DFT results

## clean ruthenium (0001) surface, reaction Ru(tmm)(CO)3 → C7H5O3Ru* + H* (by C-H scission; Ru(tmm)(CO)3 = tricarbonyl(trimethylenemethane)ruthenium) at a full inhibitor layer of CF3COOH (bound by CF3COOH → C2O2F3* + ½ H2; 6.3 per nm²), less one molecule per cell,, 1.57 nm² cell
rev-vdW-DF2//r²SCAN+rVV10 results
remark: not checked against measurements; the inhibitors move aside, over an unknown barrier
ΔE, separated reactants → adsorbed products: 0.72 eV

## aqueous-phase scission of the Si-C linkage by HF in the Si(OH)F2-CH3 cluster representing a low-κ SiCOH dielectric, 3 further explicit waters, etchant at 1 mol/L, associative path
r²SCAN-D4/SMD//B3LYP-D4 results
remark: this method missed its lab check
Gibbs free energy of the reactant complex relative to the separated reactants at 25 °C: 19.2 kJ mol⁻¹
ΔG(separated reactants → TS1) for Si-F formation with 2 H transfers at 25 °C: 52.2 kJ mol⁻¹
G(adduct intermediate) − G(separated reactants) at 25 °C: 26.2 kJ mol⁻¹
free energy of the second transition state (Si–C bond breaking, 2 hydrogen transfers) with respect to the isolated reactants at 25 °C: 130.4 kJ mol⁻¹
relative free energy of the product complex (PC) at 25 °C, with the sum of the isolated reactants set to zero: -68.2 kJ mol⁻¹

## fully strained (unrelaxed in-plane) epitaxial V layer on Ta(100)
rev-vdW-DF2 results
remark: the same calculation in r2SCAN+rVV10 missed its lab check on wetting
incremental formation energy per atom of layer 1 vs. unstrained bulk metal (negative values indicate wetting): 0.04 eV
ΔE_f (ML 2) per atom vs. unstrained bulk metal: 0.17 eV
ΔE_f (ML 3) per atom vs. unstrained bulk metal: 0.14 eV
energy per unit area to cover the bare substrate with one monolayer taken from the bulk metal: 0.06 J/m^2
ΔE_bury per atom (first ML beneath one substrate layer): -0.01 eV

## neutral Ti atom interacting with a neutral V atom in vacuum, lowest electronic state found
scalar-relativistic r²SCAN results
energy separation of the two lowest-lying electronic configurations found at an internuclear distance of 0.3 Å: 0.75 eV
energy separation of the two lowest-lying electronic configurations found at an internuclear distance of 0.35 Å: 0.79 eV
energy separation of the two lowest-lying electronic configurations found at an internuclear distance of 0.4 Å: 0.44 eV
energy separation of the two lowest-lying electronic configurations found at an internuclear distance of 0.45 Å: 0.10 eV
energy separation of the two lowest-lying electronic configurations found at an internuclear distance of 0.5 Å: 0.26 eV
energy separation of the two lowest-lying electronic configurations found at an internuclear distance of 0.9 Å: 0.85 eV

## one Rh atom on free-standing monolayer 1T-ZrS2 with one S vacancy in the upper face, where it lands from below
r²SCAN+rVV10 results
remark: this method missed its lab check
z coordinate relative to the sheet's mid-plane: -1.54 angstrom

## In-Ga-Zn oxide (amorphous, 4:2:3 metal atomic ratio), O atom (bonded to 2 In and 2 Ga; to 2 In and 1 Ga without the defect; 3.24 Å from the defect) at an O vacancy holding one H (charge -1; as H on metal; the missing O was bonded to 2 In and 1 Ga; nearest metals In at 1.9 Å, In at 2.1 Å, Ga at 2.9 Å, In at 3.1 Å and Ga at 3.2 Å)
HSE06 on r²SCAN geometries results
remark: such values missed their lab check; a learned potential made the glass; it may ionize in a larger cell; metals trap two of the electrons, and in HSE06 such forms are almost never as stable as charge +1; includes a lasting rearrangement of the glass
¹⁷O quadrupolar coupling constant C_Q: 1.99 MHz

## TaN [P-6m2], free-standing 0.73 nm thick (11-20) film, 5 atomic layers, 300 K, current along [0001]
r²SCAN results
remark: not checked against measurements; magnetic here, unlike the bulk, perhaps spuriously; functionals differ widely on its moments; very sensitive to the Fermi level
ballistic-limit G/W: 4.88 G₀/nm
specific ballistic conductance G_b/A: 0.515 ×10¹⁵ S/m²
ballistic conductance per unit area relative to bulk: 21.8
σ/σ_bulk in the constant relaxation time approximation with τ = τ_bulk: 23.3
fraction of the ballistic conductance carried by the more conductive spin channel: 50 %

## thermal ALD of TiAl on Al-terminated γ-TiAl(110) using Ti(C6H6)2 followed by Al(C2H5)3, doses: 10 Pa for 2 s then 100 Pa for 10 s, with 5 s purges
a mean-field microkinetic model on rev-vdW-DF2 (worse than guessing on published processes) results
remark: this model missed its lab check; the model has no sink for the precursor's carbon, so any that stays limits growth; saturation is unsure, as dense layers rebuild the surface; no growth of TiAl, with solid C favoured; that may be false, as this functional puts deposition too far uphill; not yet steady
net Al loading per cycle at T = 400 °C: 0.17 atoms/nm²
net Ti loading per cycle at T = 400 °C: 0.00 atoms/nm²

## gas-phase electron–GaFCl2 collision process yielding the GaCl2⁺ fragment ion, a neutral F atom and 2 free electrons
CCSD(T)//ωB97X-D3(BJ) results
remark: not checked against measurements
thermochemical onset at 0 K: 13.40 eV

## intermediate in the aqueous cleavage of the Si-O bond of Si(OH)2-O in the ring Si(OH)2O(Si(OH)2O)2 (a cluster model of strained SiO2) by water (helped by H3PO4), 3 further explicit waters, etchant at 1 mol/L, associative path; at this point: adduct
B3LYP-D4/C-PCM results
distance between the central Si and the leaving O: 1.708 angstrom

## neutral N atom interacting with a neutral Au atom in vacuum, lowest electronic state found, positive if the Au end is positive
scalar-relativistic r²SCAN results
electric dipole moment at an internuclear distance of 0.2 Å: 0.29 D
electric dipole moment at an internuclear distance of 0.25 Å: -0.03 D
electric dipole moment at an internuclear distance of 0.3 Å: 0.04 D
electric dipole moment at an internuclear distance of 0.35 Å: 0.74 D
electric dipole moment at an internuclear distance of 0.4 Å: 1.07 D
electric dipole moment at an internuclear distance of 0.45 Å: -0.63 D

## α-Al2O3 [R-3c], Rh on Al's site
DD-RSH-CAM results
remark: a further charge may be stable
lowest stable net charge: -4 e